tetragonal AgYTe2 (100)/SnSe (100) (Pnma) interface / r²SCAN+rVV10 / work per unit area to separate the interface into two free surfaces: 0.221 J/m^2 / smallest cross-interface atomic separation: 3.59 angstrom / interfacial dipole: -0.00937 eV
BiITe on MoTe2 / r²SCAN+rVV10 / adhesion energy: 14.2 meV/Å^2 / van der Waals gap: 3.76 angstrom / interfacial dipole: 0.0279 eV
WTeSe/ZrS2 bilayer / r²SCAN+rVV10 / adhesion energy: 15.9 meV/Å^2 / van der Waals gap: 3.36 angstrom / interfacial dipole: -0.146 eV
Pm-3m ThTe(110) on Cmc21 K2S3(010) / r²SCAN+rVV10 / smallest cross-interface atomic separation: 2.57 angstrom / interfacial dipole: -1.03 eV
Pm-3m ZrIr3(100) on Pnma Cs2S(001) / r²SCAN+rVV10 / smallest cross-interface atomic separation: 2.36 angstrom / interfacial dipole: 3.71 eV
amorphous GaTaO4 on 4H-SiC / r²SCAN with hybrid band edges (remark: a learned potential made the glass) / hole barrier height: 2.54 eV
Rh2Hf3C2 (No. 164) / r²SCAN / volume: 14.5 Å3/atom
cubic YPt3 (110)/cubic YN (100) interface / r²SCAN+rVV10 / smallest cross-interface atomic separation: 2.07 angstrom / interfacial dipole: 1.32 eV
B3 BeTe (110)/orthorhombic Sb2Se3 (100) interface / r²SCAN+rVV10 / work per unit area to separate the interface into two free surfaces: 0.304 J/m^2 / smallest cross-interface atomic separation: 2.32 angstrom / interfacial dipole: 0.770 eV
orthorhombic MgSiN2 (010)/cubic CaTe (100) interface / r²SCAN+rVV10 / work per unit area to separate the interface into two free surfaces: 0.609 J/m^2 / smallest cross-interface atomic separation: 2.44 angstrom / interfacial dipole: -0.127 eV
cubic BN (100)/cubic Si (100) interface / r²SCAN+rVV10 / work per unit area to separate the interface into two free surfaces: 3.06 J/m^2 / smallest cross-interface atomic separation: 1.74 angstrom / interfacial dipole: 1.71 eV
cubic CsPbCl3 (110)/tetragonal CuInSe2 (110) interface / r²SCAN+rVV10 / work per unit area to separate the interface into two free surfaces: 0.366 J/m^2 / smallest cross-interface atomic separation: 2.48 angstrom / interfacial dipole: -0.964 eV
Mn4FeGa3 (P-31m) / r²SCAN+rVV10 / work of adhesion to Zn(0001) (r2SCAN+rVV10): 2.24 J/m^2
Fm-3m AgBr(100) on F-43m InP(110) / r²SCAN+rVV10 / work per unit area to separate the interface into two free surfaces: 0.805 J/m^2 / smallest cross-interface atomic separation: 2.41 angstrom / interfacial dipole: -0.210 eV
hexagonal AlB2 (10-11)/tetragonal Cu2HgSiTe4 (110) stack, fit 3 / r²SCAN+rVV10 with HSE06 band edges (remark: this method failed a lab check: a barrier's change between two metals on one substrate) / n-type Schottky barrier: 0.344 eV / p-type Schottky barrier: 0.349 eV
A15 W (100)/cubic Ca3SnO (100) interface, fit 2 / r²SCAN+rVV10 (remark: this method failed a lab check: work of separation) / work per unit area to separate the interface into two free surfaces: 2.23 J/m^2
orthorhombic Na3AgO2 (112)/cubic Ge (110) / r²SCAN+rVV10 with HSE06 band edges / ΔE_v (Na3AgO2 relative to Ge): -0.894 eV / ΔE_c (Na3AgO2 relative to Ge): 0.729 eV
face-centered cubic Au (111)/orthorhombic GdAlO3 (100) stack, fit 3 / r²SCAN+rVV10 with HSE06 band edges (remark: this method failed a lab check: a barrier's change between two metals on one substrate; 4f levels left out) / n-type Schottky barrier: 3.45 eV / p-type Schottky barrier: 3.38 eV
bilayer CoSe / r²SCAN+rVV10 / interfacial normal stiffness: 77.7 GPa/nm / interlayer shear force constant per unit area: 26.4 GPa/nm / interlayer gap between outermost atomic planes: 2.56 angstrom
P-6m2 TaN(10-10) on I-42d ZnSiAs2(101) / r²SCAN+rVV10 with HSE06 band edges (remark: this method failed a lab check: a barrier's change between two metals on one substrate) / n-type Schottky barrier: 1.50 eV / p-type Schottky barrier: 0.198 eV
ScSr2O3 (No. 71) / r²SCAN / shear modulus: 73 GPa / Young's modulus E: 181 GPa
C49 ZrSi2 (010)/cubic ZnSe (100) stack, fit 2 / r²SCAN+rVV10 with HSE06 band edges (remark: this method failed a lab check: a barrier's change between two metals on one substrate) / n-type Schottky barrier: 0.780 eV / p-type Schottky barrier: 1.56 eV
CaCd on amorphous ZrO2 / r²SCAN (remark: a learned potential made the glass) / work function Φ of the detached electrode: 2.88 eV / unrelaxed work of separation: 2.71 J/m^2
hexagonal BeO (10-10)/cubic KCl (100) interface / r²SCAN+rVV10 / work per unit area to separate the interface into two free surfaces: 0.667 J/m^2 / smallest cross-interface atomic separation: 2.46 angstrom / interfacial dipole: 1.28 eV
tetragonal Ba2ZrO4 (001)/tetragonal InGaAs2 (001) [zincblende (100)] / r²SCAN+rVV10 with HSE06 band edges / ΔE_v (Ba2ZrO4 relative to InGaAs2): -2.66 eV / ΔE_c (Ba2ZrO4 relative to InGaAs2): 1.39 eV
Ga3CuP2Te2 (No. 115) / r²SCAN / net spin moment: 0.00 Bohr magnetons per atom
ZnH8C6O4 (No. 2) / r²SCAN+rVV10 / work of adhesion to Ag(111) (r2SCAN+rVV10): 0.25 J/m^2 / γ_int with Ag(111) (r²SCAN+rVV10): 1.02 J/m^2 / ratio of work of adhesion to work of cohesion for the interface with Ag(111) (DFT, r2SCAN+rVV10): 0.10
rhombohedral NaTlO2 (10-14)/monoclinic In2Ge2O7 (010) / r²SCAN+rVV10 with HSE06 band edges / ΔE_v (NaTlO2 relative to In2Ge2O7): 0.935 eV / ΔE_c (NaTlO2 relative to In2Ge2O7): -1.12 eV
cubic TaC (100)/cubic BaO (100) interface / r²SCAN+rVV10 / smallest cross-interface atomic separation: 1.87 angstrom / interfacial dipole: 2.19 eV
body-centered cubic Nb (110)/α-Al (110) interface / r²SCAN+rVV10 / work per unit area to separate the interface into two free surfaces: 3.62 J/m^2 / smallest cross-interface atomic separation: 2.70 angstrom / contact potential difference Φ(Nb) − Φ(Al): 0.553 eV
P42/mnm MgF2(100) on Pm-3m BaSnO3(100), fit 2 / r²SCAN+rVV10 / work per unit area to separate the interface into two free surfaces: 0.820 J/m^2 / smallest cross-interface atomic separation: 2.09 angstrom / interfacial dipole: 1.54 eV
ordered BeGeAs0.5P1.5 (No. 5) / r²SCAN / volume: 18.1 Å3/atom